{"formula": "Hf2CSb", "sg": "P63/mmc", "case": "(11-20) face, 8.4 Å thick film", "xc": "DFT-r2SCAN", "work function [eV]": 4.07}
{"formula": "Ag-Cu-Al compound AgCuAl4", "sg": "P3m1", "xc": "MVS", "remark": "doubtful", "density of states within about 0.2 eV of the Fermi level [states/eV per atom]": 0.312}
{"formula": "TaMoSi", "case": "(010) film, about 12 Å thick ({100} on the underlying tetragonal axes), with V for the outermost Ta", "xc": "DFT-PBEsol", "density of states within about 0.2 eV of the Fermi level [states/eV per atom]": 0.834, "spin polarisation near the Fermi level [%]": 1.18, "largest spin moment on one atom [μB]": 0.748}
{"formula": "titanium niobium germanide (Ti3NbGe8)", "sg": "C222", "xc": "DFT-r2SCAN", "density of states within about 0.4 eV of the Fermi level [states/eV per atom]": 0.310}
{"formula": "lithium barium silver phosphide (LiBa2AgP2)", "sg": "P-6m2", "case": "Pd_Li center, 1/4 substitution", "xc": "SOGGA", "remark": "doubtful", "net spin moment of the cell [μB]": 0.315, "largest spin moment on one atom [μB]": 0.082}
{"formula": "Pt-Ag-Cu compound Pt3AgCu8", "sg": "C2/m", "xc": "DFT-HSE06", "remark": "doubtful: it includes the strain energy of another functional's geometry", "formation energy [eV/atom]": -0.14}
{"formula": "BeCu2SnSe4", "sg": "I-4", "case": "Pt substituting for Cu (site 1 of 2), 1 in 8", "xc": "DFT-r2SCAN", "lattice constant a [Å]": 5.643, "lattice constant c [Å]": 10.90, "mean distance from the doped site to its 4 nearest neighbours [Å]": 2.482, "change in volume per atom [%]": 0.562}
{"formula": "HfWNbC3", "sg": "P3m1", "case": "N substituting for C (next to 3 Hf and 3 W), 3.7% N", "xc": "MS0", "density of states within about 0.4 eV of the Fermi level [states/eV per atom]": 0.327}
{"formula": "In5GaPSb5", "sg": "Cm", "case": "Ge_In center (site 1 of 5), 1/15 substitution", "xc": "r2SCAN+rVV10+SOC", "remark": "doubtful: it includes the strain energy of another functional's geometry", "substitution energy [eV]": 1.07}
{"formula": "In3GaP2As2", "sg": "R3m", "case": "Sb substituting for As (site 3 of 4), 1 in 12", "xc": "r2SCANh", "calculated widest gap near the Fermi level [eV]": 0.563, "calculated gap between filled and empty levels [eV]": 0.563}
{"formula": "barium manganese tantalum oxide (Ba4MnTaO8)", "sg": "Cmmm", "case": "v_O^0 center (next to 1 Mn and 1 Ta), 28-atom supercell", "xc": "DFT-PBEsol", "remark": "doubtful: the moment doesn't fit the electron count, so bands are partly filled on this k-mesh", "net spin moment of the cell [μB]": 7.778, "largest spin moment on one atom [μB]": 3.966}
{"formula": "Ti-Ni compound Ti2Ni", "case": "film with its surfaces parallel to the (101) planes, ~14 Å thick ({310} of the parent cubic lattice), outermost Ti replaced by Zr", "xc": "DFT (LDA)", "calculated band gap [eV]": 0.00}